Simulation summary

Q: What does r2SCAN give for BiCaO$_{2}$I [I4mm]?
A: The high-frequency dielectric constant ε$_{∞}$ (r2SCAN) is 5.12.

Task: estimate the r2SCAN result for Sc$_{2}$SrTe$_{4}$ [Pnma].
Answer: high-frequency dielectric constant ε$_{∞}$ (r2SCAN) 9.50